DFT results

SevenNet-l3i5 (machine-learned potential) predicts that GeCO4 (I-4, No. 82) (remark: without LO-TO splitting) has a highest zone-center phonon frequency of 944 cm-1.
PBEsol predicts that antifluorite lithium selenide has a calculated smallest direct gap of 3.361 eV.
PBEsol predicts that Cs2InCl5 (P4/mmm) (+0.5% uniaxial strain along [100]) has a mean electron effective mass of 0.62 m_e.
HSE06 gives MgIn2SnAs4 (Aem2, No. 39) a volume of 28.0 Å³/atom.